Task: estimate the r2SCAN+D4 result for thorium tritelluride [P2₁/m].
Answer: formation enthalpy -1.2 eV per atom

Task: estimate the r2SCAN result for Ta₂La₅O₁₂ [C2/m].
Answer: formation enthalpy -3.6 eV per atom

Q: What does r2SCAN+rVV10 give for Sc₂Te₂Se [Fddd]?
A: The formation enthalpy is -1.6 eV per atom.

Q: What does r2SCAN+rVV10 give for NbAg₃Te₄ [P4̄3m]?
A: The formation enthalpy is -0.3 eV per atom.

Q: What does optB86b-vdW give for Nb3Si2Se6F6 [P321]?
A: The formation enthalpy is -1.8 eV per atom.

Task: estimate the r2SCAN+U result for CaCdMn₁₁Al₇Si₁₁O₄₈As [P1].
Answer: formation enthalpy -2.8 eV per atom

Q: What does PBEsol give for Hg₂Rh₄Sc₃H [I4/mmm]?
A: The formation enthalpy is -0.6 eV per atom.

Task: estimate the r2SCAN result for L21 HfCo₂Si.
Answer: formation enthalpy -0.6 eV per atom

Q: What does r2SCAN give for Hf₂HgYN₂ [P6₃/mmc]?
A: The formation enthalpy is -1.4 eV per atom.

Task: estimate the r2SCAN result for Mn2Fe3Co4Pd9 [P4/mmm].
Answer: formation enthalpy -0.1 eV per atom

Q: What does r2SCAN give for Cu₄Pt₇Ti₃ [Cmmm]?
A: The formation enthalpy is -0.6 eV per atom.

Task: estimate the r2SCAN result for Nb₁₄Pt₂N₁₃ [P3m1].
Answer: formation enthalpy -1.2 eV per atom